[PBE0-D3(BJ)//ωB97X-D3(BJ)] gas-phase dissociative ionization e⁻ + MeCpH → C6H7⁺ (SMILES [CH2]C1=CC=CC1) + H + 2 e⁻, parent molecule: 1-methylcyclopentadiene: 0 K thermochemical threshold energy = 10.27 eV
[vdW-DF2] XeF2 adsorbed on the bare (111) facet of Cu, coverage 1.14 per nm², reacted: split into Xe (unbound) and 2 × F (on Cu), 2 Xe-F bonds opened: shortest F-Cu bond length between adsorbate and surface = 2.12 Å
[LAK] PbTa3S6 (No. 193), r2SCAN-relaxed structure: ⟨vF⟩ = 4.17 ×10⁵ m/s
[r2SCAN+rVV10] tetragonal P42/nmc phase of ZrO2 with Al (6.25% of cation sites) and Sc (6.25% of cation sites), charge-balanced by vacancies on 3.12% of the O sublattice, fully relaxed, single Zr28Al2Sc2O62 SQS (remark: the tetragonal cell is distorted, and is tetragonal only on average): mean Bader charge on Al atoms = 2.58 e, mean Bader charge on Zr atoms = 2.69 e, mean Bader charge on Sc atoms = 2.12 e, mean Bader charge on O atoms = -1.37 e
[HSE06 on r2SCAN geometries] amorphous In-Ga-Zn oxide (In:Ga:Zn = 5:1:6), Zn atom (with a share of the trapped electrons; neighbours O at 1.97, 2.01 and 2.03 Å; nearest metal In at 2.56 Å; 4.76 Å from the defect) at interstitial H (charge -1; as a hydroxyl; nearest metals In at 2.2 Å, Zn at 2.4 Å, Zn at 2.5 Å, In at 2.5 Å and In at 2.9 Å) (remark: such values missed their lab check; a learned potential made the glass; metals trap two of the electrons, and in HSE06 such forms are almost never as stable as charge +1; includes a lasting rearrangement of the glass): ⁶⁷Zn C_Q = 16.9 MHz, η (EFG) = 0.73
[harmonic transition-state theory on r2SCAN+rVV10//rev-vdW-DF2] the reaction CH3CH2CH2C* → CH3CH2CHC* + H* on Si-terminated NbSi2(10-12) (remark: the same calculation in rev-vdW-DF2 missed its lab check on barriers): log10 of the rate constant of the forward reaction in s⁻¹ at 200 °C = 4.9, log10 of the rate constant of the forward reaction in s⁻¹ at 300 °C = 6.2, log10 of the rate constant of the forward reaction in s⁻¹ at 400 °C = 7.2, common logarithm of the rate constant of the back reaction in s⁻¹ per site, at 300 °C and unit coverages = 5.0
[LDA on r2SCAN+rVV10 geometries] a free-standing (100) film of 4 cation layers cut from anatase (I41/amd) TiO2, bare (remark: not checked against measurements): γ_surf (mean of both faces) = 0.83 J/m^2, abs. face-to-face vacuum-level offset = 0.00 eV
[HISS] 4H-SiC (No. 186), interstitial Rh atom, spin state with total moment 2 μB for defect charge +1 and 1 μB for defect charge 0, metastable form of the defect at charge +1 (remark: from an extrapolated curve; such barriers missed their lab check, and real ones can be far lower): classical barrier for hole capture at charge state 0 (configuration-coordinate diagram) = 0.46 eV
[r2SCAN+rVV10] tetragonal P42/nmc phase of ZrO2 with Al (3.12% of cation sites) and Y (3.12% of cation sites), charge-balanced by vacancies on 1.56% of the O sublattice, fully relaxed, single Zr30AlYO63 SQS: volumetric mass density = 5.974 g/cc, effective frequency of the polar phonons = 226 cm-1
[PBEsol] Ni2SnP (Pnma), r2SCAN structure, axes b < c < a: specific Sharvin conductance, (001) plane = 0.344 ×10¹⁵ S/m², specific Sharvin conductance, (100) plane = 0.397 ×10¹⁵ S/m², specific Sharvin conductance, (010) plane = 0.627 ×10¹⁵ S/m², specific Sharvin conductance, (110) plane = 0.634 ×10¹⁵ S/m², specific Sharvin conductance, (101) plane = 0.358 ×10¹⁵ S/m², specific Sharvin conductance, (011) plane = 0.577 ×10¹⁵ S/m²
[HSE06 ΔSCF] Al0.25Ga0.75N/Si3N4 heterostructure formed on the polar surfaces of Al0.25Ga0.75N, Si atom (bonded to 4 N at 1.67 to 1.90 Å; 3.3 Å from the defect's centre; 0.4 Å into the amorphous Si3N4 from the interface at the N face (000-1) of Al0.25Ga0.75N) at an N vacancy (charge +1; 1.4 Å into the amorphous Si3N4 from the interface at the N face (000-1) of Al0.25Ga0.75N) in a stack (remark: atoms' shifts narrowly missed their lab check; one small model of the interface; atoms move off their sites; the frozen core made Si's shifts 12% too large in test molecules): Si 2p chemical shift relative to the same atom in the absence of the defect = 0.12 eV
[r2SCAN] Si dangling bond (backed by three O) with added H near the interface of SiO2 on Si(001) (model 2), z = 2.6 Å into amorphous SiO2, with z = 0 at interface 1 (remark: one site in one model; a lower structure may be missing; the same calculation in HSE06 missed its lab check): binding energy (positive if bound) relative to interstitial H 5.3 Å into the amorphous SiO2 (Fermi level at the VBM of Si) = 3.13 eV, binding energy (positive if bound) relative to interstitial H 5.3 Å into the amorphous SiO2 (Fermi level at mid-gap of Si) = 3.51 eV, binding energy (positive if bound) relative to interstitial H 5.3 Å into the amorphous SiO2 (Fermi level at the CBM of Si) = 3.50 eV
[DD-RSH-CAM] beta-Si3N4, Ca at the Si position: zero-phonon energy for electron capture at a centre of charge -1 = 4.45 eV, Franck–Condon relaxation energy on electron trapping by the -1 charge state = 1.62 eV, photoluminescence peak energy for radiative recombination of a conduction-band electron with the defect in charge state -1 = 2.83 eV, luminescence band width at 300 K for capture of an electron by the defect with charge -1 = 0.89 eV
[HSE06 on r2SCAN geometries] amorphous In-Ga-Zn oxide (In:Ga:Zn = 2:1:1), O vacancy (charge +1; the missing O was bonded to 1 In, 1 Ga and 1 Zn; nearest metals Ga at 1.7 Å, In at 1.9 Å, Zn at 2.0 Å, Ga at 3.2 Å and Zn at 3.5 Å) (remark: not checked against measurements; a learned potential made the glass; this form is never the stable one in HSE06): second-moment width √M2 of the full In, Ga and H ESR hyperfine envelope = 228.8 mT, standard deviation σ of the entire In, Ga and H hyperfine pattern in ESR after removing the nucleus with the largest contribution = 33.1 mT, normalized participation ratio of the spin density (~170-atom cell) = 0.048
[r2SCAN+rVV10] H2 adsorbed on the bare (0001) facet of Ru, molecular adsorption, coverage 0.99 nm⁻² (remark: partly dissociated, with a bond stretched by over 18%; at best metastable, as a reacted form is lower in r2SCAN+rVV10): total Bader charge summed over the adsorbate atoms, net of nuclear charge = -0.07 e, ΔWF on adsorption = -0.19 eV
[r2SCAN+rVV10//rev-vdW-DF2] TaCl4 (No. 12) (remark: not checked against measurements): formation energy = -1.63 eV per atom [lab value: formation enthalpy = -705 kJ/mol (monoclinic, 298 K)]